First-principles data

GGA-PBEsol run on LiPt (Pmmn, No. 59) finished: formation enthalpy = -0.38 eV per atom
SevenNet-0 (machine-learned potential) run on Sn4GeSi3 (Cm) (remark: without LO-TO splitting) finished: ω_max(Γ) = 401 1/cm
PET-OMAD-S (machine-learned potential) run on Ca2Ir4ZnSi3 (P-4m2) finished: bulk modulus B0 = 155 GPa
r²SCAN run on NiBeZn2S4 (I-42m) finished: mass per unit volume = 3.845 g/cm³, mean NN distance = 2.188 Å, lattice parameter a = 5.241 Å, c = 10.27 Å, mean Ni-site bond distance (CN = 4) = 2.273 Å
GGA-PBEsol run on Cu5Co (P2/m, No. 10) finished: cell volume per atom = 11.1 Å³ per atom
r²SCAN run on TaZr5Si4 (P4/m, No. 83) finished: reflectance (589 nm) = 49.36 %, index of refraction at 589 nm = 3.267, extinction coefficient κ (λ = 589 nm) = 2.756, index of refraction at 193 nm = 2.210, extinction coefficient κ (λ = 193 nm) = 2.366
GGA-PBEsol run on SmSeF (P4/nmm), on the lattice of SmSF finished: mean NN distance = 2.575 Å, mean Se-site bond distance (CN = 13) = 3.102 Å
GGA-PBEsol run on AlSn3La12 (P4/mmm, No. 123) finished: elastic stiffness coefficient c33 = 72.00 GPa, elastic stiffness coefficient c44 = 33.94 GPa, ν (Hill average) = 0.264, speed of sound (longitudinal, polycrystalline) = 3.410 km/s, polycrystalline transverse sound velocity = 1.930 km/s, ΘD (elastic) = 205.6 K
HSE06 run on SrN6 (P21/m) finished: calculated band gap = 5.16 eV
r²SCAN run on Hg2PbZn3S6 (P1, No. 1) finished: bulk modulus B0 = 61 GPa
mBEEF run on Ag4CuCo3 (P4/mmm, No. 123) finished: calculated band gap = 0.00 eV
MS-B86bl run on Fe4Au2Pd (Cmmm, No. 65) finished: DOS near EF (about ±0.2 eV) = 0.691 states/eV per atom, spin polarisation in the vicinity of the Fermi level = -59.24 %, maximum local spin moment = 2.793 μB